Relaxed structures from a DFT study of these cases:
- an As vacancy with added 2 H near the interface of Al2O3 on cation-terminated In0.5Ga0.5As(001)
- an As vacancy near the interface of Al2O3 on cation-terminated In0.5Ga0.5As(001)

They can include metastable forms and reference structures, such as a clean host or a free molecule. Learned potentials proposed many of the starting structures, and made any amorphous part.

A periodic cell (Al58As47Ga28H4In28O98, charge +5), relaxed in HSE06:
263
Lattice="11.849 0 0 0 11.7451 0 0.4268 0.5867 31.418" pbc="T T T"
In 6.531 5.647 0.015
In 0.513 0.088 0.067
Ga 9.101 3.14 0.097
O 7.9 10.578 0.146
Ga 2.682 3.319 0.231
In 11.433 6.612 0.281
In 6.162 0.036 0.476
Ga 2.946 9.14 0.827
Ga 8.999 9.266 0.864
As 4.415 4.739 1.501
As 7.664 1.805 1.65
As 10.278 4.708 1.656
As 7.551 7.458 1.747
As 1.709 1.666 1.815
As 1.565 7.461 1.815
As 10.586 10.778 1.877
As 4.444 10.607 1.998
In 5.947 3.263 3.041
In 0.071 3.213 3.081
Ga 9.049 0.372 3.19
Ga 3.129 6.08 3.151
Ga 8.907 6.064 3.223
In 6.02 8.951 3.258
In 0.118 9.113 3.286
Ga 3.035 0.342 3.365
As 1.707 4.635 4.595
As 10.324 7.578 4.644
As 7.659 10.538 4.586
As 4.491 1.8 4.688
As 10.337 1.844 4.689
As 7.535 4.621 4.67
As 4.357 7.588 4.71
As 1.707 10.548 4.771
In 0.123 6.131 6.043
In 6.069 0.246 6.062
In 11.907 0.31 6.099
Ga 3.057 3.222 6.088
Ga 8.94 3.228 6.132
In 6 6.137 6.111
Ga 8.982 9.08 6.067
Ga 3.056 9.084 6.176
As 7.608 1.721 7.608
As 1.683 1.765 7.573
As 4.404 4.675 7.592
As 10.345 4.704 7.563
As 1.668 7.599 7.599
As 7.6 7.638 7.568
As 4.453 10.572 7.592
As 10.321 10.557 7.57
Ga 3.063 0.306 8.982
Ga 8.974 0.256 9.032
In 5.995 3.198 9.009
In 11.911 3.212 8.997
Ga 3.049 6.142 9.004
Ga 8.98 6.174 8.978
In 6.018 9.091 9.03
In 11.904 9.083 8.993
As 1.656 10.591 10.44
As 10.341 1.745 10.522
As 4.409 1.75 10.529
As 1.656 4.697 10.493
As 7.608 4.701 10.464
As 4.421 7.586 10.504
As 10.338 7.606 10.515
As 7.597 10.551 10.543
Ga 3.019 9.107 11.802
In 11.968 0.299 11.945
Ga 3.02 3.248 11.884
Ga 8.944 3.231 11.893
In 6.049 6.147 11.946
In 11.937 6.144 11.945
Ga 8.967 9.058 11.925
In 6.044 0.327 11.967
As 4.377 10.506 13.298
As 1.616 7.732 13.414
As 10.311 10.564 13.384
As 1.737 1.801 13.486
As 7.586 1.874 13.464
As 4.417 4.638 13.453
As 10.346 4.663 13.461
As 7.659 7.569 13.499
Ga 3.33 6.479 14.523
In 5.981 9.108 14.747
Ga 8.97 0.326 14.767
In 11.641 2.877 14.783
Ga 3.079 11.933 14.766
Ga 8.876 5.945 14.936
In 11.835 9.145 14.904
In 5.954 3.233 15.031
As 7.442 10.766 16.127
As 4.594 1.365 16.322
As 1.536 10.724 16.295
As 4.537 7.554 16.363
As 10.204 7.627 16.414
As 10.281 1.556 16.551
As 7.622 4.553 16.57
Ga 3.03 9.163 17.303
Ga 8.645 9.238 17.446
In 6.467 6.471 17.842
In 0.271 0.479 18.107
Ga 8.87 2.893 18.072
In 6.355 12.07 18.143
Ga 3.386 1.998 18.22
O 1.811 7.773 18.299
O 7.326 8.261 18.385
H 2.413 7.035 18.624
In 11.456 7.269 18.574
O 1.592 2.019 18.707
O 7.884 1.536 18.974
O 3 10.021 19.036
O 4.332 3.331 19.053
H 9.669 3.787 19.056
O 8.676 10.291 19.084
O 4.107 0.856 19.596
H 1.811 5.027 19.625
O 3.218 5.957 19.596
Al 1.611 9.083 19.622
O 11.713 9.142 19.592
O 5.792 10.483 19.657
O 5.969 5.923 19.79
Al 7.2 9.371 19.782
O 0.945 4.593 19.861
Al 4.556 4.841 19.854
O 11.599 11.649 20.03
Al 1.202 2.841 20.226
Al 10.019 10.803 20.188
Al 4.091 10.923 20.174
O 11.658 6.869 20.573
Al 7.967 1.53 20.823
Al 4.435 2.309 20.764
O 11.448 2.528 20.837
O 6.279 2.283 20.926
O 2.314 8.295 20.978
Al 3.11 6.785 21.141
O 9.532 0.539 21.166
O 2.645 2.903 21.219
O 7.196 8.258 21.175
O 9.665 9.452 21.243
Al 0.435 5.465 21.385
Al 6.215 6.742 21.406
Al 11.067 8.361 21.431
O 4.729 4.08 21.46
O 8.563 3.121 21.56
O 3.184 10.624 21.733
Al 11.396 0.888 21.77
Al 10.275 3.305 22.037
Al 6.755 3.703 22.017
O 4.581 6.93 22.011
O 7.337 11.957 21.965
O 2.096 5.658 22.06
O 4.365 1.075 22.184
O 10.927 4.917 22.327
O 1.264 0.926 22.41
O 6.94 5.46 22.377
O 9.968 7.455 22.541
Al 8.532 8.555 22.474
O 0.411 9.148 22.471
Al 2.221 9.264 22.495
Al 3.073 4.101 22.558
Al 6.001 1.031 22.767
Al 8.951 11.572 22.914
Al 2.869 12.057 22.878
O 10.836 11.414 23.031
O 11.029 2.251 23.237
O 6.499 2.668 23.422
O 2.917 8.107 23.643
O 8.591 9.966 23.597
O 1.605 3.758 23.657
Al 10.242 6.129 23.658
O 4.178 4.767 23.783
O 7.656 7.697 23.792
Al 11.856 10.268 23.835
Al 1.106 2.054 23.857
O 8.838 1.233 24.006
Al 3.839 6.574 23.974
O 1.881 10.381 24.026
Al 7.205 6.034 24.11
O 8.916 5.183 24.261
O 2.84 1.3 24.37
O 11.815 6.389 24.447
O 6.226 12.179 24.46
Al 7.325 1.797 24.718
O 5.387 6.875 24.723
Al 1.201 5.132 24.798
Al 10.329 1.699 24.983
Al 8.222 8.94 25.07
Al 2.47 9.023 25.112
O 11.082 9.562 25.224
O 12.113 1.435 25.252
Al 5.077 4.519 25.294
O 6.804 4.75 25.254
O 2.648 5.981 25.291
O 6.429 9.544 25.384
O 9.561 7.512 25.47
Al 8.564 4.159 25.742
Al 11.484 7.795 25.73
O 10.287 3.387 25.778
Al 3.721 1.415 25.943
Al 5.468 8.185 25.95
Al 6.127 11.185 25.949
O 4.688 2.939 26.002
O 7.879 2.548 26.137
O 1.311 8.35 26.203
O 3.793 8.778 26.197
O 9.768 0.5 26.296
O 1.076 4.307 26.349
O 4.602 11.763 26.572
O 8.666 9.669 26.654
Al 10.333 10.513 26.724
Al 0.759 1.056 26.883
O 4.571 5.314 26.884
Al 9.436 6.66 27.041
O 2.418 1.481 27.149
Al 11.443 3.683 27.131
Al 2.661 5.103 27.08
O 11.2 6.592 27.055
O 6.666 7.434 27.054
O 12.129 11.175 27.059
O 6.984 12.071 27.241
O 8.774 5.058 27.266
Al 8.499 1.288 27.436
Al 2.652 8.101 27.599
Al 4.898 3.645 27.787
O 11.56 2.077 27.877
O 1.959 6.47 27.996
Al 7.69 8.822 28.022
Al 5.67 6.314 28.109
O 3.15 3.803 28.23
O 10.862 9.459 28.208
O 4.24 7.544 28.334
O 8.925 7.478 28.441
O 6.091 9.673 28.351
Al 5.445 12.11 28.406
O 4.945 2.083 28.512
O 6.312 4.606 28.466
Al 12.149 6.218 28.474
O 8.842 2.682 28.569
Al 0.407 10.415 28.623
Al 8.056 4.232 28.744
O 11.779 4.51 28.708
O 2.006 9.526 28.663
Al 3.109 1.949 28.798
O 9.272 12.062 28.852
O 3.74 11.903 29.16
Al 10.605 1.41 29.265
Al 5.238 8.554 29.388
Al 10.031 8.48 29.464
O 8.467 9.505 29.497
O 6.228 7.109 29.719
O 11.474 7.206 29.687
O 11.799 11.773 29.715
Al 3.06 10.463 29.752
Al 8.114 11.152 29.811
O 1.731 2.135 29.926
O 6.542 11.982 29.856
Al 0.653 3.541 30.052
O 8.336 4.767 30.451
O 4.217 9.358 30.543
O 10.909 2.686 30.583
H 4.148 3.248 30.678
O 1.511 4.657 31.079
O 10.465 8.801 31.187
O 2.168 10.751 31.231

A periodic cell (Al58As47Ga28H4In28O98, charge +5), relaxed in HSE06:
263
Lattice="11.849 0 0 0 11.7451 0 0.4268 0.5867 31.418" pbc="T T T"
In 6.529 5.646 0.018
In 0.519 0.076 0.081
Ga 9.097 3.133 0.096
Ga 2.688 3.309 0.238
O 7.903 10.575 0.155
In 11.427 6.611 0.29
In 6.161 0.03 0.481
Ga 2.949 9.13 0.831
Ga 9 9.262 0.875
As 4.414 4.736 1.501
As 7.662 1.801 1.651
As 10.274 4.702 1.656
As 7.548 7.455 1.749
As 1.711 1.662 1.822
As 1.564 7.456 1.819
As 10.586 10.775 1.884
As 4.442 10.602 1.999
In 5.946 3.261 3.042
In 0.069 3.211 3.083
Ga 9.047 0.371 3.193
Ga 3.128 6.075 3.154
Ga 8.905 6.06 3.224
In 6.019 8.949 3.263
In 0.119 9.109 3.292
Ga 3.035 0.337 3.371
As 1.704 4.632 4.596
As 10.321 7.576 4.643
As 7.657 10.538 4.587
As 4.49 1.799 4.689
As 10.334 1.844 4.69
As 7.532 4.62 4.67
As 4.354 7.586 4.711
As 1.705 10.546 4.774
In 0.121 6.131 6.044
In 6.068 0.246 6.064
In 11.904 0.31 6.101
Ga 3.056 3.221 6.089
Ga 8.937 3.229 6.133
In 5.998 6.136 6.112
Ga 8.98 9.079 6.068
Ga 3.054 9.083 6.178
As 7.605 1.723 7.607
As 1.68 1.766 7.572
As 4.401 4.676 7.591
As 10.341 4.707 7.56
As 1.663 7.601 7.598
As 7.596 7.639 7.567
As 4.449 10.573 7.589
As 10.318 10.557 7.569
Ga 3.061 0.307 8.981
Ga 8.972 0.258 9.03
In 5.991 3.2 9.009
In 11.908 3.217 8.994
Ga 3.048 6.146 9.002
Ga 8.977 6.177 8.977
In 6.013 9.093 9.028
In 11.9 9.085 8.995
As 1.654 10.593 10.439
As 4.405 1.752 10.527
As 10.338 1.751 10.515
As 1.652 4.704 10.486
As 7.602 4.706 10.46
As 4.416 7.59 10.501
As 10.331 7.61 10.515
As 7.591 10.554 10.536
Ga 3.015 9.109 11.805
In 11.968 0.307 11.937
Ga 8.941 3.236 11.885
Ga 3.016 3.255 11.877
In 6.046 6.153 11.944
In 11.941 6.155 11.942
Ga 8.957 9.063 11.923
In 6.041 0.328 11.964
As 4.375 10.51 13.297
As 4.411 4.645 13.446
As 10.345 4.67 13.447
As 1.613 7.739 13.416
As 10.305 10.575 13.367
As 1.736 1.812 13.476
As 7.582 1.881 13.455
As 7.644 7.578 13.5
Ga 3.328 6.483 14.526
Ga 8.966 0.334 14.754
In 11.636 2.885 14.772
In 5.961 9.108 14.762
Ga 3.078 11.947 14.756
Ga 8.882 5.957 14.921
In 11.824 9.164 14.894
In 5.952 3.244 15.019
As 7.449 10.763 16.117
As 4.601 1.373 16.314
As 1.543 10.74 16.264
As 4.5 7.564 16.381
As 10.209 7.635 16.397
As 10.28 1.562 16.542
As 7.631 4.558 16.552
Ga 2.911 9.104 17.34
Ga 8.664 9.24 17.431
In 6.487 6.495 17.793
In 0.292 0.487 18.074
Ga 8.868 2.894 18.058
In 6.357 12.061 18.121
Ga 3.407 2.003 18.22
O 1.747 7.902 18.304
O 7.33 8.274 18.368
In 11.543 7.347 18.516
O 1.611 2.022 18.695
H 2.958 6.602 18.873
O 7.879 1.533 18.963
O 4.308 3.39 19.025
O 2.966 10.096 19.048
H 9.649 3.78 19.063
O 8.725 10.267 19.073
O 4.157 0.898 19.612
H 1.724 4.976 19.555
O 3.241 6.029 19.617
Al 1.576 9.128 19.615
O 11.644 9.207 19.666
O 5.807 10.49 19.651
O 0.897 4.555 19.846
O 5.989 5.952 19.762
Al 7.225 9.379 19.769
Al 4.623 4.855 19.852
O 11.646 11.683 20.02
Al 1.203 2.805 20.227
Al 10.104 10.741 20.163
Al 4.098 10.943 20.161
O 11.676 6.89 20.536
Al 7.991 1.525 20.798
Al 4.457 2.363 20.773
O 11.455 2.515 20.849
O 6.316 2.401 20.915
O 2.314 8.361 20.98
O 9.552 0.504 21.145
O 2.627 2.879 21.225
Al 3.092 6.87 21.238
O 7.215 8.262 21.164
O 9.654 9.465 21.278
O 4.627 4.146 21.445
Al 0.417 5.482 21.351
Al 6.243 6.75 21.39
Al 11.061 8.362 21.422
O 8.628 3.101 21.573
Al 11.409 0.866 21.753
O 3.222 10.667 21.763
O 7.335 11.992 21.948
O 2.083 5.66 22.015
O 4.614 6.948 21.984
Al 10.327 3.299 22.053
Al 6.925 3.694 22.054
O 4.4 1.151 22.194
O 10.938 4.924 22.32
O 1.271 0.924 22.414
O 6.956 5.457 22.365
Al 3.06 4.112 22.544
O 9.968 7.445 22.533
Al 8.538 8.56 22.474
O 0.403 9.14 22.48
Al 2.216 9.31 22.508
Al 6.021 1.05 22.79
Al 2.904 12.124 22.846
Al 8.972 11.561 22.886
O 10.852 11.411 23.032
O 11.054 2.251 23.26
O 6.556 2.673 23.439
O 2.904 8.08 23.615
O 8.583 9.973 23.601
O 1.604 3.765 23.658
Al 10.238 6.129 23.659
O 4.162 4.773 23.797
O 7.659 7.697 23.788
Al 11.848 10.252 23.847
Al 1.099 2.053 23.861
O 8.861 1.21 24.002
Al 3.831 6.566 24.037
Al 7.195 6.042 24.115
O 1.86 10.349 24.054
O 8.912 5.171 24.25
O 2.847 1.3 24.371
O 11.806 6.38 24.458
O 6.237 12.176 24.467
Al 7.362 1.77 24.732
O 5.396 6.887 24.724
Al 1.19 5.123 24.811
Al 10.341 1.687 24.993
Al 8.221 8.942 25.07
Al 2.451 8.991 25.106
O 11.068 9.55 25.234
O 12.124 1.427 25.266
Al 5.082 4.484 25.292
O 6.802 4.748 25.251
O 2.628 5.988 25.312
O 6.429 9.541 25.387
O 9.553 7.498 25.474
Al 8.567 4.155 25.742
Al 11.473 7.784 25.74
O 10.292 3.382 25.785
Al 3.72 1.397 25.948
O 4.694 2.915 26.006
Al 5.469 8.188 25.962
Al 6.132 11.18 25.956
O 7.89 2.544 26.142
O 1.3 8.332 26.212
O 3.782 8.753 26.183
O 9.769 0.495 26.308
O 1.077 4.293 26.359
O 4.605 11.749 26.576
O 8.663 9.662 26.658
Al 10.33 10.505 26.732
Al 0.763 1.042 26.894
O 4.567 5.296 26.873
Al 9.428 6.654 27.048
Al 11.444 3.67 27.142
Al 2.658 5.091 27.093
O 11.192 6.58 27.065
O 6.668 7.424 27.054
O 12.127 11.163 27.067
O 2.421 1.467 27.157
O 6.99 12.069 27.244
O 8.765 5.053 27.267
Al 8.504 1.287 27.452
Al 2.644 8.086 27.6
Al 4.897 3.633 27.791
O 11.56 2.064 27.887
O 1.954 6.457 28.009
Al 7.687 8.816 28.026
Al 5.668 6.304 28.105
O 3.152 3.791 28.237
O 10.857 9.45 28.215
O 4.239 7.533 28.324
O 6.082 9.663 28.34
O 8.92 7.472 28.449
Al 5.447 12.098 28.412
O 4.947 2.072 28.518
O 6.304 4.6 28.466
Al 12.143 6.208 28.484
O 8.826 2.681 28.577
Al 0.407 10.399 28.629
Al 8.049 4.229 28.749
O 11.779 4.498 28.717
O 2.007 9.513 28.665
Al 3.112 1.936 28.807
O 9.278 12.06 28.865
O 3.742 11.89 29.165
Al 10.624 1.388 29.281
Al 5.234 8.544 29.384
Al 10.025 8.473 29.472
O 8.459 9.5 29.5
O 6.224 7.102 29.715
O 11.467 7.198 29.695
O 11.808 11.756 29.724
Al 3.06 10.451 29.755
Al 8.12 11.149 29.823
O 1.73 2.121 29.929
O 6.543 11.968 29.86
Al 0.655 3.53 30.062
O 8.332 4.766 30.453
O 4.216 9.344 30.542
O 10.911 2.674 30.589
H 4.148 3.228 30.685
O 1.517 4.646 31.083
O 10.462 8.8 31.191
O 2.169 10.739 31.234

A periodic cell (Al58As47Ga28H4In28O98, charge +4, net moment 1 μB), relaxed in HSE06:
263
Lattice="11.849 0 0 0 11.7451 0 0.4268 0.5867 31.418" pbc="T T T"
In 6.533 5.642 0.016
In 0.51 0.092 0.066
Ga 9.103 3.138 0.088
O 7.899 10.583 0.135
Ga 2.68 3.314 0.226
In 11.437 6.614 0.278
In 6.165 0.045 0.463
Ga 2.945 9.154 0.833
Ga 8.998 9.271 0.851
As 4.411 4.744 1.503
As 7.663 1.812 1.649
As 10.277 4.713 1.652
As 7.55 7.466 1.742
As 1.705 1.673 1.817
As 1.564 7.473 1.819
As 10.58 10.784 1.875
As 4.448 10.623 1.996
In 5.948 3.274 3.045
In 0.071 3.226 3.085
Ga 9.048 0.382 3.193
Ga 3.131 6.093 3.155
Ga 8.908 6.077 3.221
In 6.023 8.965 3.258
In 0.115 9.125 3.29
Ga 3.037 0.355 3.368
As 1.705 4.652 4.599
As 10.321 7.592 4.648
As 7.657 10.553 4.591
As 4.49 1.816 4.693
As 10.335 1.859 4.691
As 7.535 4.639 4.671
As 4.357 7.606 4.712
As 1.705 10.564 4.772
In 6.069 0.264 6.072
In 11.908 0.33 6.107
Ga 3.058 3.242 6.097
Ga 8.941 3.248 6.138
In 0.121 6.149 6.053
In 6.002 6.157 6.117
Ga 8.982 9.099 6.078
Ga 3.055 9.104 6.182
As 7.607 1.746 7.611
As 1.682 1.788 7.58
As 4.404 4.699 7.596
As 10.343 4.725 7.572
As 1.663 7.624 7.603
As 7.599 7.658 7.576
As 4.45 10.594 7.598
As 10.322 10.581 7.577
Ga 3.064 0.332 8.996
Ga 8.976 0.288 9.044
In 5.996 3.225 9.021
In 11.913 3.238 9.014
Ga 3.049 6.17 9.012
Ga 8.982 6.199 8.996
In 6.019 9.116 9.042
In 11.902 9.108 9.01
As 4.408 1.781 10.537
As 10.34 1.778 10.538
As 1.657 4.73 10.498
As 7.605 4.726 10.476
As 4.42 7.611 10.507
As 10.335 7.637 10.529
As 1.657 10.619 10.451
As 7.597 10.585 10.541
Ga 3.023 9.134 11.818
Ga 3.02 3.284 11.9
Ga 8.948 3.272 11.923
Ga 8.951 9.09 11.943
In 11.968 0.325 11.963
In 6.048 0.359 11.977
In 6.045 6.176 11.961
In 11.94 6.175 11.963
As 4.383 10.541 13.302
As 1.622 7.767 13.419
As 10.31 10.59 13.391
As 1.732 1.843 13.489
As 7.588 1.899 13.476
As 4.418 4.669 13.47
As 10.322 4.739 13.478
As 7.63 7.616 13.494
Ga 3.343 6.525 14.541
Ga 8.97 0.347 14.787
In 11.627 2.94 14.77
In 5.98 9.159 14.781
Ga 3.087 11.974 14.767
In 11.823 9.157 14.929
Ga 8.952 6.131 14.993
In 5.981 3.282 15.052
As 7.504 10.741 16.169
As 4.625 1.386 16.315
As 1.546 10.766 16.263
As 4.511 7.616 16.386
As 10.298 1.6 16.54
As 7.658 4.626 16.55
As 10.308 7.638 16.492
Ga 2.918 9.145 17.357
Ga 8.716 9.19 17.497
In 6.44 6.498 17.834
Ga 8.847 2.908 18.048
In 0.316 0.532 18.075
In 6.36 12.043 18.147
Ga 3.407 1.999 18.215
O 1.691 7.81 18.212
O 7.332 8.26 18.401
H 2.269 7.071 18.502
O 1.611 2.102 18.674
In 11.043 6.138 18.703
O 7.895 1.54 18.954
H 9.683 3.846 19.005
O 4.396 3.295 19.06
O 2.836 9.992 19.07
O 8.738 10.246 19.107
O 4.067 0.822 19.592
O 3.221 5.897 19.613
Al 1.39 8.955 19.601
O 5.755 10.452 19.633
H 1.864 5.075 19.676
O 5.975 5.914 19.785
O 11.535 9.27 19.792
Al 7.219 9.384 19.796
O 0.979 4.636 19.913
Al 4.58 4.811 19.864
O 11.666 11.749 19.991
Al 4.009 10.867 20.137
Al 1.223 2.863 20.227
Al 10.202 10.66 20.155
O 11.738 6.896 20.601
Al 8.032 1.478 20.802
Al 4.459 2.269 20.756
O 11.468 2.561 20.827
O 6.306 2.199 20.935
O 2.272 8.276 20.947
O 9.597 0.504 21.136
Al 3.124 6.798 21.112
O 2.679 2.926 21.201
O 7.185 8.258 21.187
Al 6.228 6.734 21.396
Al 11.022 8.362 21.407
O 9.605 9.509 21.359
O 8.586 3.104 21.525
O 4.799 4.037 21.461
Al 0.491 5.518 21.472
Al 11.416 0.884 21.718
O 3.184 10.604 21.746
O 7.382 11.901 21.934
Al 10.295 3.301 22.021
Al 6.762 3.676 21.988
O 4.591 6.926 21.998
O 2.159 5.673 22.106
O 4.376 1.071 22.189
O 10.944 4.915 22.325
O 1.286 0.946 22.378
O 6.957 5.444 22.362
O 9.917 7.417 22.504
Al 8.509 8.559 22.502
O 0.384 9.072 22.521
Al 2.192 9.243 22.468
Al 3.103 4.083 22.56
Al 6.04 1.013 22.705
Al 9.009 11.505 22.853
Al 2.879 12.047 22.865
O 10.89 11.408 23.017
O 11.048 2.256 23.229
O 6.545 2.647 23.398
O 1.611 3.753 23.642
Al 10.24 6.114 23.629
O 2.921 8.102 23.625
O 8.595 9.956 23.653
Al 1.101 2.045 23.833
O 4.199 4.754 23.773
O 7.634 7.686 23.815
Al 11.856 10.236 23.837
Al 3.829 6.56 23.933
O 8.875 1.179 23.965
O 1.871 10.368 24.022
Al 7.225 6.008 24.091
O 8.926 5.166 24.253
O 2.838 1.296 24.359
O 11.808 6.377 24.436
O 6.244 12.159 24.422
Al 7.371 1.754 24.666
O 5.361 6.844 24.729
Al 1.202 5.119 24.787
Al 10.338 1.676 24.956
Al 8.215 8.93 25.091
Al 2.469 9.01 25.092
O 12.12 1.429 25.242
O 11.077 9.554 25.238
Al 5.08 4.554 25.297
O 6.812 4.75 25.26
O 2.651 5.961 25.278
O 6.418 9.534 25.398
O 9.553 7.508 25.477
Al 8.565 4.139 25.732
Al 11.478 7.786 25.722
O 10.287 3.368 25.772
Al 3.721 1.428 25.922
Al 5.457 8.167 25.934
Al 6.126 11.192 25.917
O 4.671 2.965 26
O 7.887 2.518 26.095
O 1.31 8.336 26.191
O 3.786 8.768 26.194
O 9.774 0.49 26.29
O 1.072 4.301 26.341
O 4.608 11.777 26.552
O 8.659 9.659 26.675
Al 10.329 10.503 26.72
Al 0.762 1.048 26.869
O 4.564 5.325 26.898
Al 9.431 6.651 27.04
O 2.419 1.478 27.138
Al 11.442 3.67 27.119
Al 2.657 5.097 27.068
O 11.196 6.585 27.052
O 6.647 7.437 27.064
O 12.129 11.17 27.063
O 6.985 12.057 27.23
O 8.773 5.045 27.258
Al 8.498 1.279 27.415
Al 2.647 8.098 27.589
Al 4.89 3.646 27.78
O 11.565 2.068 27.875
O 1.955 6.464 27.988
Al 7.681 8.816 28.031
Al 5.655 6.316 28.117
O 3.141 3.799 28.229
O 10.862 9.451 28.212
O 4.227 7.549 28.351
O 8.919 7.465 28.446
O 6.096 9.678 28.387
Al 5.448 12.106 28.387
O 4.942 2.081 28.504
O 6.304 4.606 28.468
Al 12.147 6.21 28.466
O 8.821 2.675 28.551
Al 0.405 10.409 28.623
Al 8.048 4.226 28.734
O 11.778 4.501 28.698
O 2.002 9.52 28.666
Al 3.108 1.94 28.783
O 9.271 12.056 28.843
O 3.741 11.893 29.145
Al 10.609 1.395 29.256
Al 5.232 8.553 29.401
Al 10.03 8.472 29.461
O 8.47 9.496 29.505
O 6.217 7.105 29.729
O 11.471 7.193 29.687
Al 3.059 10.46 29.749
O 11.796 11.765 29.719
Al 8.107 11.147 29.798
O 6.543 11.994 29.846
O 1.736 2.126 29.922
Al 0.655 3.533 30.037
O 8.335 4.76 30.445
O 10.908 2.679 30.572
O 4.211 9.359 30.555
H 4.157 3.249 30.683
O 1.509 4.649 31.07
O 10.471 8.8 31.184
O 2.17 10.761 31.23
